Relaxed structures from a DFT study of a Ga vacancy near the interface of Si3N4 on the polar faces of Al0.25Ga0.75N

They can include metastable forms and reference structures, such as a clean host or a free molecule. Learned potentials proposed many of the starting structures, and made any amorphous part.

A periodic cell (Al20Ga54H21N146Si50, charge +2, net moment 1 μB), relaxed in r2SCAN:
291
Lattice="11.4786 0 0 -0.4415 11.4701 0 -0.3003 -0.2072 23.7841" pbc="T T T"
H 7.268 10.303 0.028
N 10.195 1.196 0.477
N 0.039 6.625 0.538
N 9.17 4.402 0.681
N 6.985 1.973 0.797
N 3.828 2.712 0.836
N 0.748 3.52 0.836
N 6.082 5.023 0.771
N 2.122 8.894 0.845
N 10.558 9.672 0.817
N 4.304 11.075 0.781
N 8.289 7.362 0.915
N 5.239 8.041 0.919
N 1.636 0.41 0.975
N 3.095 5.803 0.97
N 7.465 10.415 1.013
Ga 8.741 2.49 1.222
Al 0.401 1.68 1.338
Ga 10.128 7.841 1.296
Al 9.247 10.963 1.298
Ga 6.533 0.268 1.417
Ga 3.367 0.89 1.426
Ga 5.682 3.185 1.387
Ga 2.574 4.089 1.448
Ga 10.947 4.867 1.387
Ga 7.828 5.561 1.436
Al 4.762 6.267 1.448
Ga 1.781 7.045 1.365
Al 0.832 10.177 1.405
Ga 6.982 8.626 1.545
Ga 3.898 9.328 1.493
N 8.785 2.498 3.247
N 9.231 10.919 3.238
N 0.354 1.755 3.262
N 10.958 4.834 3.306
N 10.088 7.812 3.268
N 0.842 10.063 3.334
N 6.529 0.189 3.381
N 3.494 0.944 3.386
N 5.656 3.308 3.356
N 2.575 4.049 3.405
N 7.817 5.53 3.367
N 4.821 6.326 3.379
N 1.723 7.109 3.381
N 3.889 9.314 3.431
N 6.946 8.605 3.466
Ga 1.68 0.446 3.868
Ga 10.099 1.237 3.908
Ga 6.992 2.002 3.913
Ga 0.803 3.516 3.944
Ga 9.196 4.269 3.929
Al 3.036 5.824 3.905
Ga 10.528 9.595 3.888
Ga 3.898 2.745 3.977
Al 6.076 5.043 3.962
Ga -0.047 6.596 3.972
Ga 8.328 7.32 3.959
Al 5.209 8.072 4.014
Al 2.13 8.848 3.981
Ga 7.458 10.425 3.955
Ga 4.345 11.135 4.032
N 2.984 5.85 5.848
N 1.685 0.453 5.874
N 10.116 1.21 5.881
N 6.987 1.937 5.901
N 3.885 2.735 5.931
N 0.778 3.536 5.908
N 9.245 4.268 5.89
N 6.083 5.022 5.853
N -0.045 6.529 5.934
N 8.315 7.321 5.908
N 5.18 8.133 5.907
N 2.135 8.865 5.912
N 10.507 9.537 5.883
N 7.464 10.444 5.95
N 4.381 11.119 6
Ga 0.769 10.149 6.415
Ga 9.276 10.892 6.431
Al 6.568 0.196 6.534
Ga 3.454 0.948 6.543
Ga 0.397 1.746 6.53
Ga 8.759 2.47 6.484
Ga 5.663 3.236 6.521
Ga 2.569 4.051 6.504
Al 10.974 4.771 6.496
Ga 7.851 5.511 6.467
Ga 4.763 6.31 6.503
Al 1.695 7.092 6.47
Ga 6.978 8.626 6.481
Al 3.874 9.367 6.525
Ga 10.073 7.759 6.623
N 6.612 0.161 8.448
N 8.775 2.433 8.438
N 10.976 4.772 8.396
N 7.811 5.5 8.407
N 1.649 7.126 8.367
N 6.99 8.606 8.435
N 3.85 9.328 8.425
N 3.404 0.961 8.52
N 0.437 1.742 8.517
N 5.633 3.25 8.486
N 2.616 4.019 8.473
N 4.811 6.316 8.467
N 0.442 10.255 8.503
N 9.625 10.743 8.489
Ga -0.147 6.621 8.945
Ga 8.37 7.299 8.933
Ga 9.192 4.28 9.009
Al 6.087 5.014 9.042
Al 5.213 8.083 9.02
N 10.659 10.059 8.984
Ga 10.163 1.319 9.147
Ga 6.985 1.972 9.1
Al 3.895 2.752 9.098
Ga 0.859 3.565 9.138
Ga 3 5.829 9.085
Ga 7.489 10.34 9.136
Ga 4.325 11.117 9.076
Al 1.697 0.529 9.199
Ga 2.082 8.834 9.157
N 8.386 7.405 10.843
N 9.197 4.314 10.926
N 6.13 5.013 10.931
N -0.045 6.693 10.874
N 5.219 8.103 10.897
N 3.901 2.776 10.992
N 2.951 5.871 11.025
N 4.281 11.06 11.006
N 1.681 0.456 11.084
N 10.074 1.292 11.056
N 7.045 1.989 11.059
N 0.816 3.518 11.125
N 2.156 8.852 11.086
N 7.481 10.424 11.061
Ga 10.96 4.898 11.503
Ga 7.001 8.593 11.541
Ga 6.478 0.18 11.603
Al 8.782 2.593 11.585
Ga 5.67 3.24 11.637
Ga 7.872 5.633 11.553
Ga 4.782 6.283 11.554
Ga 10.104 7.933 11.576
Al 3.938 9.28 11.609
Ga 3.485 0.984 11.713
Al 0.362 1.726 11.671
Al 1.65 7.099 11.66
N 10.567 9.807 11.736
Ga 2.608 4.078 11.791
Ga 9.117 11.078 11.905
Ga 0.99 10.164 12.002
H 0.236 1.494 13.236
H 3.642 1.11 13.28
N 6.11 0.052 13.43
N 8.955 2.958 13.38
N 10.811 5.22 13.425
N 5.016 6.122 13.442
N 6.988 8.284 13.417
N 8.093 5.787 13.462
N 1.391 7.189 13.526
N 9.991 7.805 13.472
N 4.07 8.704 13.541
N 5.579 3.158 13.719
N 2.958 4.298 13.652
N 9.027 0.031 13.844
H 0 4.547 13.845
H 6.552 3.414 13.933
Si 9.164 4.583 13.92
H 4.268 9.636 13.945
N 1.636 9.865 13.859
Si 8.392 7.428 14.004
Si 5.496 7.63 14.036
Si -0.2 6.853 14.118
Si 4.56 4.674 14.216
H 0.454 2.659 14.302
Si 2.404 8.352 14.328
H 9.33 11.007 14.402
Si 5.622 1.377 14.479
Si 6.958 11.219 14.513
Si 8.844 1.762 14.594
N 0.555 3.416 14.987
Si 2.179 3.916 15.12
Si 0.912 10.623 15.139
N 7.267 1.421 15.17
N 1.528 0.827 15.384
N 10.679 10.661 15.535
N 9.215 4.342 15.584
N 3.381 2.755 15.699
N 5.695 7.674 15.742
N 8.467 7.873 15.701
N 4.666 0.483 15.771
N 10.109 1.859 15.775
N 6.591 10.192 15.79
N 4.714 4.853 15.942
N -0.38 6.806 15.86
Si 10.63 3.481 16.027
N 2.815 8.05 16.004
Si 3.029 1.198 16.147
Si -0.096 0.821 16.153
H 9.033 5.12 16.204
N 1.954 5.271 16.24
Si 7.04 8.603 16.3
Si 9.805 7.595 16.749
Si 4.379 7.937 16.749
Si 4.545 3.362 16.845
N 1.287 10.029 16.765
Si 5.268 10.877 16.79
H 6.44 2.093 16.947
Si 0.505 5.765 17.008
Si 3.444 5.409 17.055
Si -0.368 10.206 17.162
N 4.246 9.584 17.382
N 11.079 4.225 17.467
Si 2.513 9.171 17.466
N 5.699 2.383 17.591
H 6.811 6.051 17.69
N 2.6 1.366 17.791
N 10.293 8.924 17.793
N -0.144 0.324 17.867
N 9.399 6.439 17.934
N 6.851 0.131 18.036
N 4.062 6.713 17.952
N 7.083 8.775 18.009
N 3.491 4.017 18.052
H 2.051 0.625 18.198
N 0.607 6.76 18.44
H 8.735 2.151 18.531
Si 7.928 5.997 18.647
Si 7.371 10.369 18.742
Si 2.674 2.744 18.797
Si 10.063 3.893 18.911
Si 5.913 1.286 19.02
N 9.646 2.214 18.979
N 8.357 4.435 19.198
Si 10.568 6.519 19.223
N 2.113 8.853 19.196
Si 10.358 0.691 19.28
N 8.977 10.678 19.363
Si 10.108 9.301 19.501
Si 6.501 8.13 19.575
Si 4.275 6.285 19.68
N 4.979 -0.06 19.817
N 1.298 3.032 19.825
Si 1.607 7.274 19.798
N 10.933 4.986 19.933
N 3.814 2.308 19.982
N 5.424 4.91 20.025
N 2.565 5.865 20.128
N 7.499 6.866 20.101
N 4.893 7.93 20.128
N 6.403 2.484 20.24
N 9.899 7.774 20.172
N 6.64 9.758 20.178
Si 7.11 4.054 20.295
N 2.142 0.323 20.364
Si 1.717 10.068 20.439
Si 1.129 4.659 20.468
N -0.028 9.892 20.453
Si 4.896 3.376 20.617
Si 3.774 0.746 20.653
Si 4.781 9.737 20.662
Si 1.127 1.599 20.907
N 10.986 0.939 20.998
H -0.388 10.706 20.969
Si 8.694 7.377 21.324
N 0.705 7.373 21.419
H 0.163 8.237 21.377
N 3.137 9.878 21.537
Si 7.261 10.095 21.776
N 8.365 0.285 22.014
N 7.344 4.33 22.039
N 0.778 4.83 22.184
N 9.546 6.032 22.22
N 8.208 8.748 22.186
H 7.555 0.84 22.316
N 4.069 0.943 22.336
N 4.503 3.652 22.274
N 5.532 10.147 22.27
Si 9.804 1.259 22.361
N 1.663 2.292 22.4
N 10.104 3.038 22.38
H 5.465 6.152 22.406
Si -0.163 6.242 22.491
Si 8.954 4.408 22.684
Si 5.759 4.757 22.794
Si 4.049 10.827 22.808
Si 3.419 2.414 22.895
Si 0.368 3.351 22.892
H 1.898 8.67 23.607
H 10.206 9.448 23.575
H 7.918 7.318 23.688
H 4.973 7.896 23.682

A periodic cell (Al20Ga54H21N146Si50, charge +3), relaxed in r2SCAN:
291
Lattice="11.4786 0 0 -0.4415 11.4701 0 -0.3003 -0.2072 23.7841" pbc="T T T"
H 7.273 10.297 0.029
N 10.195 1.195 0.475
N 0.037 6.625 0.536
N 9.17 4.4 0.678
N 6.986 1.97 0.787
N 3.829 2.71 0.834
N 0.748 3.518 0.836
N 6.082 5.02 0.767
N 2.121 8.894 0.846
N 10.558 9.672 0.819
N 4.301 11.075 0.78
N 8.289 7.36 0.917
N 5.239 8.04 0.916
N 1.635 0.41 0.971
N 3.091 5.801 0.975
N 7.466 10.413 1.014
Ga 8.738 2.487 1.23
Al 0.397 1.678 1.345
Ga 10.126 7.845 1.305
Al 9.247 10.96 1.306
Ga 6.534 0.267 1.422
Ga 3.367 0.889 1.435
Ga 5.685 3.181 1.393
Ga 10.944 4.864 1.392
Ga 7.828 5.56 1.44
Al 4.769 6.267 1.45
Ga 1.774 7.05 1.372
Al 0.831 10.176 1.412
Ga 2.571 4.079 1.455
Ga 6.982 8.624 1.55
Ga 3.899 9.327 1.496
N 8.786 2.495 3.248
N 9.231 10.918 3.242
N 0.356 1.75 3.267
N 10.958 4.833 3.306
N 10.089 7.814 3.272
N 0.843 10.063 3.337
N 6.528 0.189 3.38
N 3.49 0.943 3.389
N 5.657 3.305 3.355
N 2.576 4.05 3.403
N 7.817 5.529 3.367
N 4.817 6.323 3.374
N 1.725 7.105 3.377
N 3.889 9.314 3.43
N 6.945 8.603 3.467
Ga 1.68 0.443 3.887
Ga 10.099 1.234 3.918
Ga 6.993 2.001 3.922
Ga 0.803 3.515 3.95
Ga 9.195 4.267 3.934
Al 3.036 5.823 3.918
Ga 10.529 9.598 3.9
Ga 3.9 2.744 3.983
Al 6.076 5.041 3.964
Ga -0.049 6.595 3.976
Ga 8.328 7.319 3.964
Al 5.208 8.071 4.016
Al 2.132 8.848 3.984
Ga 7.456 10.423 3.959
Ga 4.345 11.134 4.036
N 1.685 0.448 5.89
N 10.116 1.205 5.892
N 6.988 1.937 5.903
N 3.885 2.736 5.932
N 0.78 3.537 5.907
N 9.246 4.268 5.89
N 6.083 5.022 5.853
N 2.985 5.85 5.851
N -0.044 6.532 5.934
N 8.317 7.322 5.91
N 5.179 8.131 5.906
N 2.137 8.861 5.912
N 10.509 9.544 5.895
N 7.459 10.442 5.949
N 4.38 11.12 6
Ga 0.776 10.14 6.425
Ga 9.266 10.888 6.44
Al 6.567 0.196 6.538
Ga 0.397 1.749 6.543
Ga 8.759 2.471 6.494
Ga 5.663 3.236 6.525
Ga 2.57 4.051 6.511
Al 10.974 4.773 6.499
Ga 7.852 5.51 6.469
Ga 4.764 6.311 6.508
Al 1.697 7.09 6.475
Ga 6.975 8.623 6.483
Al 3.876 9.367 6.528
Ga 3.456 0.949 6.553
Ga 10.074 7.762 6.628
N 6.616 0.162 8.447
N 8.78 2.435 8.442
N 10.975 4.78 8.396
N 7.812 5.5 8.407
N 1.651 7.128 8.369
N 6.986 8.607 8.433
N 3.847 9.332 8.425
N 3.406 0.968 8.525
N 0.446 1.767 8.518
N 5.635 3.252 8.489
N 2.621 4.027 8.477
N 4.813 6.32 8.47
N 9.623 10.775 8.534
N 0.454 10.274 8.554
Ga 8.351 7.297 8.94
N 10.644 9.976 8.924
Ga 9.194 4.276 9.009
Al 6.088 5.016 9.041
Ga -0.137 6.62 8.951
Al 5.209 8.09 9.021
Ga 10.174 1.296 9.136
Ga 6.993 1.972 9.096
Al 3.897 2.755 9.098
Ga 0.86 3.574 9.138
Ga 3.003 5.835 9.085
Ga 7.505 10.341 9.124
Ga 4.326 11.122 9.073
Al 1.689 0.539 9.198
Ga 2.067 8.847 9.152
N 8.389 7.41 10.847
N 9.197 4.319 10.928
N 6.134 5.019 10.932
N -0.049 6.702 10.877
N 5.22 8.107 10.9
N 3.905 2.785 10.998
N 2.955 5.877 11.032
N 7.485 10.426 11.049
N 4.283 11.064 11.004
N 1.695 0.481 11.092
N 10.083 1.308 11.051
N 7.047 1.99 11.059
N 0.82 3.534 11.127
N 2.157 8.854 11.082
Ga 10.957 4.909 11.494
Ga 7.879 5.641 11.541
Ga 4.788 6.289 11.544
Ga 7.005 8.603 11.534
Ga 6.489 0.175 11.587
Al 8.788 2.591 11.577
Ga 5.679 3.244 11.622
Al 1.647 7.107 11.649
Ga 10.113 7.984 11.564
Al 3.932 9.286 11.598
N 10.578 9.828 11.59
Ga 3.493 0.986 11.708
Al 0.364 1.74 11.668
Ga 2.61 4.083 11.774
Ga 9.159 11.059 11.85
Ga 0.946 10.166 11.952
H 0.242 1.539 13.24
H 3.715 1.134 13.284
N 6.112 0.026 13.417
N 8.945 2.958 13.378
N 10.805 5.211 13.422
N 5.02 6.118 13.444
N 6.985 8.288 13.418
N 8.084 5.788 13.463
N 1.392 7.174 13.528
N 9.982 7.772 13.464
N 4.065 8.699 13.54
N 5.583 3.155 13.723
N 2.969 4.298 13.664
N 9.028 0.03 13.827
H -0.008 4.533 13.83
N 1.625 9.857 13.845
H 6.559 3.401 13.932
Si 9.158 4.579 13.916
H 4.265 9.634 13.936
Si 8.386 7.429 14.002
Si 5.495 7.637 14.031
Si -0.206 6.838 14.112
Si 4.584 4.667 14.219
H 0.454 2.669 14.297
Si 2.397 8.356 14.311
Si 5.622 1.361 14.441
H 9.333 11.001 14.372
Si 6.967 11.207 14.495
Si 8.842 1.748 14.576
N 0.551 3.42 14.995
Si 2.163 3.933 15.13
Si 0.902 10.614 15.123
N 7.261 1.409 15.151
N 1.523 0.821 15.372
N 10.672 10.658 15.531
N 9.211 4.35 15.584
N 3.354 2.771 15.709
N 5.695 7.671 15.741
N 8.467 7.874 15.702
N 4.662 0.495 15.757
N 10.101 1.86 15.771
N 6.589 10.191 15.784
N 4.725 4.849 15.947
N -0.379 6.804 15.861
Si 10.618 3.48 16.026
N 2.817 8.049 16
Si -0.105 0.82 16.14
Si 3.021 1.194 16.129
H 9.032 5.134 16.197
N 1.958 5.283 16.25
Si 7.039 8.604 16.296
Si 9.806 7.597 16.745
Si 4.382 7.936 16.746
Si 4.548 3.362 16.841
N 1.282 10.027 16.757
Si 5.274 10.887 16.773
H 6.435 2.082 16.938
Si 0.496 5.767 17.009
Si 3.454 5.413 17.059
Si -0.371 10.208 17.155
N 4.236 9.593 17.361
N 11.077 4.225 17.468
Si 2.504 9.171 17.46
N 5.686 2.362 17.579
H 6.812 6.049 17.687
N 2.596 1.365 17.778
N 10.294 8.924 17.793
N -0.143 0.326 17.863
N 9.401 6.446 17.94
N 6.844 0.128 18.032
N 3.493 4.015 18.049
N 4.066 6.717 17.953
N 7.078 8.777 18.006
H 2.003 0.641 18.158
N 0.606 6.759 18.444
H 8.738 2.149 18.524
Si 7.93 5.995 18.643
Si 7.368 10.37 18.739
Si 2.673 2.737 18.794
Si 10.064 3.89 18.909
Si 5.903 1.278 19.019
N 9.646 2.214 18.979
N 8.362 4.437 19.198
Si 10.568 6.52 19.227
N 2.113 8.851 19.19
Si 10.36 0.693 19.279
N 8.975 10.681 19.358
Si 10.104 9.309 19.493
Si 6.504 8.136 19.572
Si 4.28 6.287 19.681
N 4.979 -0.07 19.815
N 1.307 3.032 19.827
Si 1.609 7.273 19.796
N 10.942 4.986 19.93
N 3.83 2.298 19.961
N 5.428 4.91 20.013
N 2.569 5.866 20.127
N 7.506 6.873 20.098
N 4.897 7.93 20.127
N 6.404 2.485 20.222
N 9.892 7.779 20.175
N 6.643 9.76 20.178
Si 7.117 4.051 20.295
N 2.141 0.322 20.353
Si 1.717 10.068 20.435
Si 1.14 4.657 20.474
N -0.03 9.888 20.451
Si 4.895 3.377 20.61
Si 3.773 0.741 20.65
Si 4.782 9.734 20.667
Si 1.125 1.595 20.908
N 10.986 0.934 20.997
H -0.394 10.695 20.977
Si 8.69 7.375 21.337
N 0.689 7.369 21.404
H 0.163 8.243 21.377
N 3.133 9.876 21.533
Si 7.258 10.099 21.778
N 8.363 0.285 22.016
N 7.344 4.324 22.034
N 0.78 4.83 22.186
N 9.546 6.026 22.213
N 8.202 8.747 22.188
N 4.069 0.941 22.329
N 4.501 3.649 22.265
N 5.528 10.147 22.268
H 7.561 0.829 22.358
Si 9.804 1.255 22.369
N 1.664 2.289 22.398
N 10.108 3.035 22.375
H 5.465 6.143 22.397
Si -0.166 6.238 22.499
Si 8.954 4.4 22.687
Si 5.759 4.752 22.797
Si 4.046 10.827 22.813
Si 3.419 2.411 22.896
Si 0.369 3.348 22.894
H 1.898 8.672 23.608
H 10.209 9.45 23.578
H 7.916 7.314 23.691
H 4.975 7.897 23.679

A periodic cell (Al20Ga54H21N146Si50, net moment 1 μB), relaxed in r2SCAN:
291
Lattice="11.4786 0 0 -0.4415 11.4701 0 -0.3003 -0.2072 23.7841" pbc="T T T"
H 7.282 10.303 0.024
N 10.196 1.192 0.476
N 0.04 6.622 0.538
N 9.171 4.4 0.68
N 6.987 1.97 0.786
N 3.828 2.708 0.835
N 0.749 3.516 0.836
N 6.084 5.019 0.771
N 2.122 8.891 0.844
N 10.56 9.67 0.815
N 4.303 11.072 0.778
N 8.293 7.36 0.913
N 5.24 8.037 0.914
N 1.635 0.406 0.953
N 3.097 5.801 0.952
N 7.469 10.413 1.01
Ga 8.741 2.486 1.236
Al 0.404 1.673 1.347
Ga 10.132 7.843 1.312
Al 9.251 10.957 1.313
Ga 6.535 0.267 1.422
Ga 3.361 0.886 1.435
Ga 5.685 3.179 1.395
Ga 10.948 4.864 1.395
Ga 7.83 5.56 1.444
Ga 1.784 7.042 1.374
Al 0.832 10.177 1.414
Ga 2.577 4.09 1.455
Al 4.76 6.263 1.451
Ga 6.984 8.623 1.547
Ga 3.898 9.325 1.497
N 8.789 2.495 3.247
N 9.235 10.915 3.238
N 0.358 1.748 3.263
N 10.96 4.832 3.307
N 10.091 7.814 3.269
N 0.845 10.062 3.329
N 6.53 0.19 3.375
N 3.491 0.942 3.384
N 5.658 3.306 3.356
N 2.576 4.05 3.404
N 7.818 5.529 3.367
N 4.819 6.323 3.376
N 1.725 7.106 3.375
N 3.891 9.313 3.425
N 6.947 8.602 3.458
Ga 1.679 0.437 3.905
Ga 10.103 1.227 3.93
Ga 6.996 2 3.929
Ga 9.198 4.266 3.943
Al 3.034 5.825 3.923
Ga 10.535 9.597 3.93
Ga 3.898 2.743 3.988
Ga 0.804 3.51 3.958
Al 6.078 5.043 3.97
Ga -0.048 6.597 3.988
Ga 8.332 7.322 3.973
Al 5.211 8.072 4.019
Al 2.129 8.85 3.994
Ga 7.462 10.423 3.969
Ga 4.346 11.136 4.04
N 1.686 0.448 5.882
N 10.115 1.202 5.885
N 6.99 1.939 5.902
N 3.886 2.738 5.933
N 0.778 3.535 5.91
N 9.247 4.269 5.893
N 6.085 5.024 5.854
N 2.985 5.851 5.852
N -0.044 6.532 5.935
N 8.319 7.323 5.907
N 5.183 8.133 5.904
N 2.145 8.859 5.902
N 10.514 9.541 5.893
N 7.454 10.443 5.933
N 4.38 11.123 5.997
Al 6.571 0.193 6.542
Ga 8.769 2.465 6.508
Ga 5.665 3.238 6.534
Ga 2.568 4.053 6.521
Al 10.976 4.777 6.511
Ga 7.856 5.518 6.483
Ga 4.764 6.316 6.516
Al 1.694 7.099 6.482
Ga 6.983 8.628 6.495
Al 3.875 9.367 6.533
Ga 0.779 10.138 6.5
Ga 9.267 10.878 6.501
Ga 3.448 0.949 6.565
Ga 0.395 1.74 6.559
Ga 10.074 7.77 6.673
N 6.623 0.166 8.445
N 8.786 2.438 8.449
N 10.977 4.782 8.402
N 7.812 5.503 8.414
N 1.641 7.141 8.371
N 7 8.611 8.438
N 3.854 9.337 8.424
N 3.411 0.977 8.53
N 0.448 1.767 8.525
N 5.635 3.26 8.49
N 2.621 4.037 8.479
N 4.812 6.33 8.471
N 0.55 10.293 8.498
N 9.555 10.836 8.478
N 10.633 9.887 8.834
Ga 8.396 7.307 8.945
Ga 9.196 4.272 9.017
Al 6.09 5.026 9.047
Ga -0.164 6.641 8.957
Al 5.22 8.104 9.025
Ga 10.17 1.237 9.142
Ga 7 1.975 9.099
Al 3.894 2.761 9.104
Ga 0.853 3.566 9.142
Ga 2.989 5.855 9.088
Ga 2.03 8.894 9.136
Ga 7.567 10.358 9.11
Ga 4.335 11.127 9.074
Al 1.678 0.507 9.204
N 9.194 4.327 10.934
N 6.133 5.031 10.931
N -0.057 6.721 10.883
N 8.402 7.422 10.857
N 5.223 8.118 10.903
N 3.91 2.802 10.998
N 2.95 5.892 11.029
N 7.493 10.435 11.045
N 4.289 11.074 11.005
N 1.711 0.511 11.11
N 10.089 1.331 11.062
N 7.049 1.998 11.061
N 0.818 3.551 11.127
N 2.156 8.871 11.076
Ga 10.955 4.93 11.496
Ga 4.783 6.3 11.547
Ga 7.016 8.613 11.536
Ga 6.502 0.174 11.588
Al 8.796 2.595 11.581
Ga 5.683 3.256 11.629
Ga 7.883 5.656 11.55
Al 1.64 7.129 11.649
Ga 10.125 8.044 11.61
Al 3.925 9.293 11.596
N 10.591 9.863 11.589
Ga 3.501 1.002 11.706
Al 0.366 1.755 11.67
Ga 2.602 4.1 11.782
Ga 9.193 11.054 11.83
Ga 0.921 10.18 11.947
H 0.251 1.573 13.244
H 3.793 1.164 13.29
N 6.107 0.018 13.415
N 8.941 2.952 13.386
N 10.803 5.205 13.427
N 5.001 6.123 13.443
N 6.989 8.275 13.42
N 8.063 5.766 13.469
N 1.384 7.183 13.528
N 9.979 7.776 13.504
N 4.065 8.7 13.541
N 5.577 3.165 13.711
N 2.952 4.29 13.655
N 9.01 0.04 13.842
H -0.009 4.527 13.828
H 6.548 3.411 13.939
Si 9.15 4.575 13.915
H 4.263 9.635 13.936
N 1.642 9.867 13.858
Si 8.394 7.405 14
Si 5.493 7.631 14.025
Si -0.216 6.843 14.112
Si 4.557 4.67 14.205
H 0.443 2.665 14.293
Si 2.392 8.357 14.316
Si 5.581 1.353 14.428
H 9.316 11.001 14.367
Si 6.953 11.214 14.502
Si 8.823 1.744 14.582
N 0.552 3.404 15.004
Si 2.173 3.908 15.118
Si 0.907 10.613 15.128
N 7.233 1.415 15.153
N 1.517 0.819 15.386
N 10.674 10.653 15.539
N 9.21 4.344 15.586
N 3.372 2.745 15.702
N 5.688 7.667 15.74
N 8.456 7.851 15.712
N 4.649 0.465 15.765
N 10.088 1.854 15.782
N 6.586 10.186 15.789
N 4.712 4.843 15.94
N -0.378 6.794 15.87
Si 10.617 3.474 16.023
N 2.808 8.044 16.007
Si -0.11 0.816 16.139
Si 3.02 1.185 16.143
H 9.041 5.134 16.194
N 1.953 5.259 16.25
Si 7.034 8.595 16.291
Si 9.804 7.587 16.742
Si 4.373 7.932 16.742
Si 4.542 3.35 16.834
N 1.285 10.033 16.772
Si 5.261 10.869 16.774
H 6.416 2.062 16.917
Si 0.501 5.758 17.006
Si 3.447 5.4 17.052
Si -0.369 10.205 17.159
N 4.245 9.577 17.387
N 11.07 4.216 17.47
Si 2.51 9.165 17.455
N 5.696 2.369 17.581
H 6.808 6.048 17.691
N 2.598 1.357 17.793
N 10.295 8.918 17.794
N -0.152 0.322 17.867
N 9.397 6.439 17.941
N 6.852 0.123 18.032
N 4.063 6.705 17.951
N 7.079 8.769 18.007
N 3.497 4.009 18.053
H 2.033 0.622 18.191
N 0.606 6.749 18.447
H 8.75 2.141 18.493
Si 7.927 5.995 18.646
Si 7.368 10.361 18.735
Si 2.671 2.739 18.792
Si 10.06 3.888 18.907
Si 5.918 1.28 19.007
N 9.636 2.208 18.989
N 8.352 4.432 19.197
Si 10.565 6.513 19.224
N 2.112 8.846 19.196
Si 10.355 0.686 19.278
N 8.974 10.671 19.366
Si 10.108 9.295 19.496
Si 6.498 8.126 19.57
Si 4.273 6.281 19.674
N 4.978 -0.058 19.814
N 1.292 3.028 19.821
Si 1.605 7.268 19.797
N 10.925 4.98 19.936
N 3.799 2.311 19.992
N 5.423 4.907 20.025
N 2.564 5.86 20.131
N 7.496 6.864 20.101
N 4.892 7.925 20.129
N 6.395 2.481 20.232
N 9.9 7.771 20.175
N 6.637 9.755 20.174
Si 7.106 4.049 20.293
N 2.14 0.318 20.366
Si 1.717 10.062 20.435
Si 1.122 4.654 20.467
N -0.029 9.887 20.452
Si 4.891 3.374 20.614
Si 3.772 0.746 20.652
Si 4.78 9.738 20.658
Si 1.125 1.596 20.905
N 10.984 0.935 20.999
H -0.389 10.701 20.966
Si 8.692 7.374 21.323
N 0.705 7.368 21.422
H 0.163 8.232 21.379
N 3.136 9.875 21.534
Si 7.258 10.093 21.772
N 8.364 0.282 22.016
N 7.345 4.321 22.037
N 0.774 4.826 22.183
N 9.544 6.028 22.22
N 8.204 8.746 22.181
H 7.558 0.829 22.343
N 4.069 0.94 22.334
N 4.505 3.647 22.273
N 5.53 10.146 22.265
Si 9.805 1.254 22.369
N 1.664 2.292 22.396
N 10.105 3.034 22.381
H 5.47 6.143 22.403
Si -0.164 6.238 22.498
Si 8.954 4.403 22.688
Si 5.762 4.75 22.798
Si 4.047 10.824 22.809
Si 3.42 2.41 22.896
Si 0.368 3.347 22.895
H 1.896 8.666 23.606
H 10.208 9.446 23.574
H 7.926 7.311 23.687
H 4.971 7.891 23.678
